* Sr3Al2Si2 [Immm], (010) surface, 4.8 Å film: PBEsol work function 2.5 eV